First-principles data

Calculations on CH3CCHCCH adsorbate on Ni2Al3(10-11), Al-terminated with RPBE//rev-vdW-DF2 (remark: the same calculation in rev-vdW-DF2 missed its lab check) yield a ΔEf [CH4(g)/H2(g) reference] of 5.97 eV.
Calculations on Hf(MeCp)2N adsorbed on Hf/N-terminated HfN(100) with r²SCAN+rVV10//rev-vdW-DF2 (remark: the same calculation in rev-vdW-DF2 missed its lab check; an adsorbate's ring lies on the surface, and has nearly left its metal) yield a formation energy ΔEf with respect to solid hafnium and gaseous CH4, NH3 and H2 of 9.64 eV.
Calculations on atomic C adsorbed on Ir(100) with r²SCAN+rVV10//rev-vdW-DF2 (remark: the same calculation in rev-vdW-DF2 missed its lab check) yield a ΔEf [CH4(g)/H2(g) reference] of 0.93 eV.
Calculations on CHCHCHCHCH adsorbed on the Rh (100) facet with r²SCAN+rVV10//rev-vdW-DF2 (remark: the same calculation in rev-vdW-DF2 missed its lab check) yield a ΔEf [CH4(g)/H2(g) reference] of 3.97 eV.
Calculations on interstitial O near the interface of amorphous Al2O3 on amorphous InGaZn4O7 (0.7 Å into the amorphous Al2O3 from interface 1, bonded to 1 Al + 3 Zn at charge +1, bonded to 1 Al + 1 Ga + 1 Zn at charge -2, Fermi level at the VBM of amorphous InGaZn4O7, against O2 molecules) with HSE06 (remark: one site in one model; not checked against measurements) yield a ΔHf (q = -1) of 2.77 eV.
Calculations on AlH(CH3)2I adsorbed on Al/Cu-terminated θ-CuAl2(101) with r²SCAN+rVV10//rev-vdW-DF2 (remark: the same calculation in rev-vdW-DF2 missed its lab check; a bond is so stretched that an adsorbate may be little more than its pieces; some starts fell apart, so it may be short-lived) yield a formation energy ΔEf with respect to solid aluminum and gaseous CH4, HI and H2 of -1.65 eV.
Calculations on CH3O on the (321) surface of molybdenum precovered with 3.0 (CH3)3CN species per nm² (1.67 nm² surface supercell) with r²SCAN+rVV10//rev-vdW-DF2 (remark: the same calculation in rev-vdW-DF2 missed its lab check on clean surfaces; the layer has a lower arrangement that the search missed; the search may have missed a lower arrangement of the layer) yield a formation energy w.r.t. CH4(g) + H2O(g) + H2(g) of -0.73 eV.
Calculations on TiI on Al-terminated Al3Ti(110) with a preadsorbed Al(CH3) density of 5.7 × 10¹⁴ cm⁻² (1.4 nm² surface supercell) with rev-vdW-DF2 (remark: this method missed its lab check on clean surfaces; the layer rearranges into a lower form than its reference; the search may have missed a lower arrangement of the layer) yield a formation energy relative to Ti(s), HI(g) and H2(g) of -2.10 eV and a change in adsorption energy relative to the clean surface (positive = weaker binding) of -0.55 eV.
With HISS, we obtain for interstitial-type O defect near the boundary of non-crystalline Al2O3 on non-crystalline InGaZnO4 (4.1 Å into the amorphous InGaZnO4 from interface 2, bonded to 1 Ga + 1 O + 1 Zn at charge 0, bonded to 1 Al + 2 In + 1 Zn at charge -2, Fermi level at the VBM of amorphous InGaZnO4, against O2 molecules) (remark: one site in one model; not checked against measurements) a ΔHf (q = 0) of 1.10 eV.
Calculations on interstitial H close to the interface of Al2O3 on the In-terminated (001) surface of InP (9.1 Å into the InP from interface 1, the upper cation-terminated (001) face of InP against Al2O3, bonded to 1 P at charge +1, bonded to 1 In at charge -1, Fermi level at the VBM of InP, against H2 molecules) with r²SCAN (remark: one site in one model; its depth differs with its charge; not checked against measurements) yield a ΔHf (q = -1) of 2.39 eV.
With r²SCAN+rVV10//rev-vdW-DF2, we obtain for AlH(MeCp) adsorbed on Al-terminated D023-ZrAl3(110) (remark: the same calculation in rev-vdW-DF2 missed its lab check) a formation energy relative to Al(s), CH4(g) and H2(g) of 5.78 eV.
Calculations on TaCl* on Al3Ta(110) (Al-terminated) with 2.9 I per nm² pre-adsorbed (1.4 nm² surface supercell) with optB88-vdW//rev-vdW-DF2 (remark: the same calculation in rev-vdW-DF2 missed its lab check on clean surfaces; an adsorbed state may be short-lived) yield a formation energy relative to Ta(s), HCl(g) and H2(g) of -0.78 eV and a change in adsorption energy relative to the clean surface (positive = weaker binding) of -0.46 eV.
Calculations on NH2 adsorbed on Al/Cu-terminated η2-CuAl(001) (axes b < c < a) with RPBE//rev-vdW-DF2 (remark: the same calculation in rev-vdW-DF2 missed its lab check) yield a ΔEf [NH3(g)/H2(g) reference] of -0.86 eV.
Calculations on a near-interface H_i at the Al0.25Ga0.75N(0001)/Al2O3 interface (5.1 Å from interface 1 into the amorphous Al2O3, Ga-polar (0001) Al0.25Ga0.75N/Al2O3, 1 O neighbours in charge state +1, 2 Al in charge state -1, Fermi level at the valence-band maximum of Al0.25Ga0.75N, referenced to H2 molecules) with HSE06 (remark: one site in one model; the H stays a proton, with its electrons on the stack's own atoms; not checked against measurements) yield a ΔHf (q = 0) of 2.24 eV.
With RPBE//rev-vdW-DF2, we obtain for SiH3 on Si-terminated Mo3Si(110) with a preadsorbed CH3 density of 7.4 × 10¹⁴ cm⁻² (1.35 nm² surface supercell) (remark: the same calculation in rev-vdW-DF2 missed its lab check on clean surfaces; the layer rearranges into a lower form than its reference) a ΔEf [SiH4(g)/H2(g) reference] of 0.39 eV and a change in adsorption energy relative to the clean surface (positive = weaker binding) of 1.07 eV.
With RPBE//rev-vdW-DF2, we obtain for HCO on Ru(0001) with 11.8 preadsorbed O atoms per nm² (1.02 nm² surface supercell) (remark: the same calculation in rev-vdW-DF2 missed its lab check on clean surfaces) a formation energy w.r.t. CH4(g) + H2O(g) + H2(g) of 2.78 eV.
Calculations on Pt(111) slab carrying adsorbed Pt(cyclo[CCHCHCHCH]) with optB88-vdW//rev-vdW-DF2 (remark: the same calculation in rev-vdW-DF2 missed its lab check; an adsorbate's ring lies on the surface, and has nearly left its metal) yield a formation energy relative to Pt(s), CH4(g) and H2(g) of 5.76 eV.
With RPBE//rev-vdW-DF2, we obtain for CH3N(CH2)CH2CH2N(CH3)CH3 adsorbate on NiAl(100), Al-terminated (remark: the same calculation in rev-vdW-DF2 missed its lab check) a formation energy w.r.t. CH4(g) + NH3(g) + H2(g) of 6.86 eV.
Calculations on atomic H adsorbed on Si-terminated IrSi(011) (axes b < a < c) precovered with 10.2 H per nm² (1.57 nm² surface supercell) with RPBE//rev-vdW-DF2 (remark: the same calculation in rev-vdW-DF2 missed its lab check on clean surfaces) yield a formation energy relative to H2(g) of -0.06 eV and a change in adsorption energy relative to the clean surface (positive = weaker binding) of 0.17 eV.
Calculations on SiH2Cl* on CoSi2(111) (Si-terminated) with 5.4 Co per nm² pre-adsorbed (1.12 nm² surface supercell) with RPBE//rev-vdW-DF2 (remark: the same calculation in rev-vdW-DF2 missed its lab check on clean surfaces) yield a formation energy w.r.t. SiH4(g) + HCl(g) + H2(g) of -2.33 eV and a change in adsorption energy relative to the clean surface (positive = weaker binding) of -1.24 eV.
With optB88-vdW//rev-vdW-DF2, we obtain for Ti(N(CH3)2)Cl2 adsorbed on Si-terminated C49-TiSi2(021) (axes a < c < b) (remark: the same calculation in rev-vdW-DF2 missed its lab check) a ΔEf (vs. Ti(s), CH4(g), NH3(g), HCl(g), H2(g)) of -2.93 eV.
With RPBE//rev-vdW-DF2, we obtain for SiHCl2 on silicon-terminated tetragonal MoSi2(112) with a pre-existing C6H6 coverage of 1.8 per nm² (1.65 nm² surface supercell) (remark: the same calculation in rev-vdW-DF2 missed its lab check on clean surfaces) a formation energy w.r.t. HCl(g) + SiH4(g) + H2(g) of -1.60 eV.
With HISS, we obtain for oxygen interstitial defect in a-In-Ga-O, In/Ga = 1/5 (site hosting a peroxo group at defect charge 0, each O bound to two Ga (1.97, 2.01 Å for one and 1.92, 2.02 Å for the other), Fermi level at the bottom of the conduction band, with respect to 1/2 O2) (remark: a learned potential made the glass; not checked against measurements, and a related check on crystals missed; one site in one model; includes a lasting rearrangement of the glass) a charged-state formation energy (q = -2) of -3.06 eV.
Calculations on SiH3 adsorbed on (111)-oriented, Ni/Si-terminated NiSi after predeposition of 7.8 Ni atoms per nm² (1.16 nm² surface supercell) with rev-vdW-DF2 (remark: this method missed its lab check on clean surfaces; an adsorbed state may be short-lived) yield a ΔEf [SiH4(g)/H2(g) reference] of -1.62 eV and a change in adsorption energy relative to the clean surface (positive = weaker binding) of -0.74 eV.